Simulation summary

We ran r2SCAN ΔSCF on an O atom (neighbours Ga at 1.91 Å (which has 4 O), In at 2.08 Å (5 O), Zn at 2.19 Å (4 O), In at 2.38 Å (3 O); 2.98 Å from the defect) at an O vacancy holding one H (charge -1; as H on metal; the missing O was bonded to 3 In and 1 Zn; nearest metals In at 2.1 Å, Zn at 2.3 Å, In at 2.5 Å, In at 2.8 Å and Ga at 3.0 Å) in amorphous InGaZnO4 (remark: not checked against measurements; a learned potential made the glass; it may ionize in a larger cell; metals trap two of the electrons, and in HSE06 such forms are almost never as stable as charge +1; includes a lasting rearrangement of the glass; without the cell's charged background, about 0.2 eV higher per unit of positive charge) and found that its O 1s BE shift vs. mean O BE of the defect-free film is 0.59 eV. We ran r2SCAN+rVV10 on the reaction O-H* + HfCl4 → O-HfCl3* + HCl at a full inhibitor layer of tris(dimethylamino)(methyl)silane (bound by SiMe(NMe2)3 + H* → SiC5H15N2* + C2H7N; 1.4 per nm²) on a-SiO2 slab with 4.1 surface OH per nm² (1.45 nm² cell) (remark: one patch of a glass that a learned potential made; the slab has a lower form) and found that its d_TS(H–Cl), reacting atoms is 1.30 Å, its d_TS(Hf–O), reacting atoms is 2.02 Å, its shortest reacting O–H bond distance in the transition-state structure, of 3 is 0.96 Å, its TS O–H distance (reacting, longest of 3) is 2.27 Å and its d_TS(Hf–Cl), reacting atoms is 2.79 Å. When the Mo solute atom at the (0001) surface of Ru (space group P63/mmc, no. 194) (unreconstructed, with the A step (close-packed, with a square microfacet), on the vicinal (01-19) surface with terraces 10.5 Å wide on average, between A and B steps in turn, one Mo per 8.1 Å of step, with Mo in place of a top-layer Ru atom in the terrace's middle) is calculated with PBEsol, the Mo magnetic moment is 0.0 μB. We ran ωB97M-V//r2SCAN+rVV10 on an inhibitor layer of methoxytrimethylsilane (bound by SiMe3(OMe) + H* → SiC3H9* + CH4O) on a-HfO2 slab with 6.7 surface OH per nm² (1.19 nm² cell) (remark: r2SCAN+rVV10 missed its lab check on layers' densities and losses; one patch of a glass that a learned potential made) and found that its reaction energy per molecule for raising the grafting density from 0 to 0.8 nm⁻² is -0.49 eV, its reaction energy per molecule for raising the grafting density from 0.8 to 1.7 nm⁻² is -0.57 eV, its reaction energy per molecule for raising the grafting density from 1.7 to 2.5 nm⁻² is -0.21 eV and its reaction energy per molecule for raising the grafting density from 2.5 to 3.3 nm⁻² is -0.06 eV.